Computed values

## Ti3SiO8 (space group Pm), neutral O vacancy (site 3 of 8), 24-atom cell, from the pure elements
MACE-MPA-0 (machine-learned potential) results
defect formation enthalpy ΔHf: 5.53 eV

## ScSbO4 (space group P21/c), (001) surface, 7.9 Å film
DFT-PBEsol results
conduction band minimum below the vacuum level: 4.76 eV

## GaV2Ti2S8 (space group #44), substitutional Zr on the Ti site, 1 in 4
DFT-PBEsol results
DOS within ~0.4 eV of EF: 0.491 states/eV per atom
spin polarisation of the electronic states near the Fermi level: -1.57 %
net μ_spin per cell: 1.895 μ_B
max. atomic spin moment ms: 0.415 μ_B

## BaZnHgAlGe (space group C2)
SG4 results
DOS within ~0.4 eV of EF: 0.334 states/eV per atom